DFT results

We ran r²SCAN+rVV10 on the reaction Al-N-H* + AlMe3 → Al-N-AlMe2* + CH4 (next cycle's ligand exchange; following N-H* + AlMe3 → N-AlMe2* + CH4 and then N-AlMe2* + NH3 → N-AlMe(NH2)* + CH4 and then N-AlMe(NH2)* + NH3 → N-Al(NH2)2* + CH4; the grafted Al is bonded to one N and two NH2 of the surface) on (0001) surface of β-Si₃N₄ covered with NH₂ (6.0 nm⁻²) and NH (6.0 nm⁻²) (cell area 1.50 nm²) (remark: other bonds change too) and found that its TS bond length of the new H-C bond is 1.35 angstrom, its TS bond length of the new Al-N bond is 3.01 angstrom, its TS bond length of the scissile N-H bond is 1.39 angstrom, its TS bond length of the scissile Al-C bond is 2.25 angstrom and its lower bound on the imaginary frequency of the transition state is 1069 cm-1. We ran r²SCAN+rVV10 on the reaction O-H* + ZnEt2 → O-ZnEt* + C2H6 (first ligand exchange) on hydroxylated α-Al₂O₃(0001), with 5.1 terminal OH and 5.1 bridging OH per nm² (cell area 1.37 nm²) and found that its TS bond length of the new H-C bond is 1.55 angstrom, its TS bond length of the new Zn-O bond is 2.13 angstrom, its TS bond length of the scissile O-H bond is 1.24 angstrom, its TS bond length of the scissile Zn-C bond is 2.05 angstrom and its lower bound on the imaginary frequency of the transition state is 1170 cm-1.